First-principles data

Within GGA-PBE, the (110) face of fluorite-type NiSi2 (5.8 Å slab) is found to have a mean distance to the closest neighbouring atom of 2.338 Å, a height difference between the highest and lowest nuclei in the film of 3.993 Å and a separation of the closest pair of atoms of 2.315 Å.
Within DFT-LDA, the (110) face of stishovite (SiO2) (P4_2/mnm) (14.7 Å slab) is found to have a mean distance to the closest neighbouring atom of 1.734 Å, a height difference between the highest and lowest nuclei in the film of 14.16 Å and a separation of the closest pair of atoms of 1.666 Å.
Within GGA-PBEsol, the (110) face of Co2 Fe1 Pt3 (P4/mmm) (7.5 Å slab) is found to have a mean distance to the closest neighbouring atom of 2.546 Å, a height difference between the highest and lowest nuclei in the film of 5.611 Å and a separation of the closest pair of atoms of 2.515 Å.
Within GGA-PBEsol, the (110) surface of CoAuAgGa (P4mm) (4.1 Å film) is found to have a mean distance to the closest neighbouring atom of 2.485 Å, a height difference between the highest and lowest nuclei in the film of 2.586 Å and a separation of the closest pair of atoms of 2.351 Å.
The (001) face of δ-TiN (16.8 Å slab) was studied in GGA-PBEsol, where its mean distance to the closest neighbouring atom equals 2.071 Å, its height difference between the highest and lowest nuclei in the film equals 14.84 Å and its separation of the closest pair of atoms equals 1.981 Å.
The (11-20) face of Pb1 Se1 Sn2 Te2 (P3m1) (6.6 Å slab) was studied in GGA-PBEsol, where its mean distance to the closest neighbouring atom equals 2.822 Å, its height difference between the highest and lowest nuclei in the film equals 4.444 Å and its separation of the closest pair of atoms equals 2.560 Å.
The (010) surface of TiO2-II (Pbcn) (11.0 Å film) was studied in GGA-PBEsol, where its mean distance to the closest neighbouring atom equals 1.842 Å, its height difference between the highest and lowest nuclei in the film equals 9.790 Å and its separation of the closest pair of atoms equals 1.797 Å.
The (11-20) face of As2 Ga4 In1 P3 (R3m) (6.0 Å slab) was studied in GGA-PBEsol, where its mean distance to the closest neighbouring atom equals 2.378 Å, its height difference between the highest and lowest nuclei in the film equals 4.664 Å and its separation of the closest pair of atoms equals 2.316 Å.
A two-dimensional structure of S3 Sb4 Se3 (Pmc2_1) (1 monolayer) was studied in PBE+D3(BJ), where its mean distance to the closest neighbouring atom equals 2.572 Å, its thickness excluding van der Waals radii equals 6.779 Å, its a equals 3.895 Å and its cell parameter along the b axis equals 9.334 Å.
The (001) face of α-Co2Si (10.5 Å slab) was studied in GGA-PBEsol, where its mean distance to the closest neighbouring atom equals 2.282 Å, its height difference between the highest and lowest nuclei in the film equals 9.290 Å and its separation of the closest pair of atoms equals 2.215 Å.
Within GGA-PBEsol, a (110) slab of Ga1 Sb1 (around 9 angstroms thick, outermost antimony swapped out for phosphorus) is found to have a mean distance to the closest neighbouring atom of 2.453 Å, a thickness excluding van der Waals radii of 6.254 Å and a nearest-neighbor distance between a substituted site and the rest of the film of 2.354 Å.
The (001) surface of clinopyroxene MgGeO3 (C2/c) (10.3 Å film) was studied in GGA-PBE, where its mean distance to the closest neighbouring atom equals 1.806 Å, its height difference between the highest and lowest nuclei in the film equals 9.084 Å and its separation of the closest pair of atoms equals 1.704 Å.